Calculated properties

With transition-state theory on ωB97M-V//r2SCAN+rVV10, we obtain for the reaction Ru(tmm)(CO)3 → Ru(tmm)(CO)2* + CO (Ru(tmm)(CO)3 = tricarbonyl(trimethylenemethane)ruthenium) at a full inhibitor layer of butyltrihydroxysilane (bound by Si(nBu)(OH)3 + H* → SiC4H11O2* + H2O; 2.8 per nm²) on amorphous SiO2 with 4.1×10¹⁴ OH/cm² (1.45 nm² surface unit cell, gas-phase pressure of 10 Pa) (remark: not checked against measurements; from a constrained structure, not a true saddle; one patch of a glass that a learned potential made; the slab has a lower form; with estimated vibrations) a log10[k(250 °C)/s⁻¹] for the adsorbed precursor state reacting of -16.0.